First-principles data

1. Mn2Ga2Sn (space group P-3m1, #164), (0001) surface, 14.9 Å thick: vdW-DF-C09 magnetization M 0.99 Bohr magnetons per atom